DFT results

Hf2ZnC, (10-10) film, about 8 Å thick (on the ordered crystal's own axes), with In for the outermost Zn by DFT-LDA -> work function 3.82 eV
Y3Ge2 in P4/mbm, (101) surface, 7.3 Å film by AM05 -> work function 2.54 eV
tetragonal CaCu₈As₄(101) in I4/m, no. 87, 3.6-Å-thick slab by optPBE-vdW -> work function 4.71 eV
monoclinic Y₂RhSn(100) in P2₁/m, no. 11, 5.8-Å-thick slab by DFT (PBEsol) -> work function 3.86 eV
tetragonal Ta₃Nb₄Mn(110) in P4/mmm, no. 123, 6.8-Å-thick slab by HISS (remark: doubtful: the cells may be in different spin or electronic states, so their differences needn't come from the stated change) -> work function 4.64 eV
tetragonal MnFe₂PdNi₂(110) in P4mm, no. 99, 5.5-Å-thick slab by DFT (r2SCAN) -> work function 4.49 eV
monoclinic Na₂Cu₂ZrS₄(001) in C2/m, no. 12, 6.5-Å-thick slab by DFT (PBEsol) -> work function 2.58 eV
tetragonal Ba₂SnBi₂(100) in P4/mbm, no. 127, 12.6-Å-thick slab by DFT-LDA -> work function 3.06 eV
Ta8Au in I4/mmm, (001) surface, 6.8 Å film by mTASK -> work function 3.27 eV
orthorhombic SrMg₄Ga₂(100) in Cmmm, no. 65, 4.5-Å-thick slab by optB88-vdW -> work function 3.28 eV
tetragonal MoGeSi(100) in P4/nmm, no. 129, 6.8-Å-thick slab by DFT (PBEsol) -> work function 4.73 eV
tetragonal Mg₅Y(101) in P4/mmm, no. 123, 16.7-Å-thick slab by hybrid DFT (HSE06) -> work function 3.58 eV
tetragonal Ag₄Sn(101) in I4/m, no. 87, 3.5-Å-thick slab by hybrid DFT (HSE06) (remark: doubtful) -> work function 4.29 eV
orthorhombic Au₂Ag(100) in Pnma, no. 62, 5.8-Å-thick slab by HISS (remark: doubtful: the k-mesh, or the interpolation on it, may be too coarse) -> work function 4.57 eV
TaNb4 in I4/m, (001) surface, 8.2 Å film by DFT (PBEsol) -> work function 3.71 eV
tetragonal Zr₂AgAl₂(100) in P4/mbm, no. 127, 9.9-Å-thick slab by DFT (PBEsol) -> work function 3.81 eV
VRh₈, thin (100)-oriented layer, roughly 8 Å in thickness, corresponding to a {110} face of the cubic parent by BEEF-vdW -> work function 4.70 eV
hexagonal Co (cobalt) in P6/mmm, no. 191, (101̄0) facet, 11.2-Å-thick slab by DFT (PBEsol) -> work function 4.78 eV; vs expt.: Co (hcp, P63/mmc): work function 5 eV
Ba₂Ag, thin (100)-oriented layer, ≈12 Å thick, Ag → Zn substitution at the outermost Ag sites by DFT (PBEsol) -> work function 2.76 eV
orthorhombic MnAlGe (manganese aluminum germanide) in Pnma, no. 62, (100) facet, 9.3-Å-thick slab by vdW-DF-C09 -> work function 4.28 eV
orthorhombic HfTa₃Si₂(110) in Fmm2, no. 42, 4.4-Å-thick slab by hybrid DFT (HSE06) -> work function 4.00 eV
tetragonal WCoPt₂(100) in I4/mmm, no. 139, 5.7-Å-thick slab by HSE03 -> work function 5.22 eV
tetragonal LaRhPdGa₂(100) in P4/nmm, no. 129, 8.7-Å-thick slab by r2SCAN+SOC -> work function 3.82 eV
orthorhombic Ti₃MoRh(001) in Cmcm, no. 63, 6.6-Å-thick slab by hybrid DFT (HSE06) -> work function 4.49 eV
trigonal Mg₆PtAg₂(101̄0) in P3̄m1, no. 164, 4.1-Å-thick slab by DFT (r2SCAN) (remark: doubtful) -> work function 3.41 eV
Ti2Pt in I4/mmm, (100) surface, 11.0 Å film by vdW-DF-cx -> work function 3.90 eV
rhombohedral Mg₄PdZn₂(0001) in R3̄m, no. 166, 21.6-Å-thick slab by DFT (r2SCAN) -> work function 3.35 eV
W2RuNi in I4/mmm, (100) surface, 3.8 Å film by DFT (PBEsol) -> work function 4.50 eV
rhombohedral BaRhPd₂Ga₄(112̄0) in R3̄m, no. 166, 8.5-Å-thick slab by vdW-DF-cx -> work function 3.51 eV
TiFePt2, (100) film, about 8 Å thick ({110} on the underlying tetragonal axes), with Mn for the outermost Fe by DFT (r2SCAN) (remark: doubtful) -> work function 4.43 eV
orthorhombic TiIn(110) in Pmma, no. 51, 10.2-Å-thick slab by r2SCAN+SOC -> work function 3.97 eV
tetragonal Y₅RuIr₄(110) in P4/mmm, no. 123, 7.2-Å-thick slab by DFT (r2SCAN) -> work function 3.84 eV